Calculated properties

Compound  Symmetry  Method  Formation energy [eV/atom]
triclinic Cu3ZnO4  P-1, no. 2  r²SCAN  -0.95
trigonal CaGa4As4  P-3m1, no. 164  r²SCAN+rVV10  -0.60